Computed values

1. trigonal Ti₄Si₂CN (P3̄m1): HSE12s computed electronic band gap 0.0 eV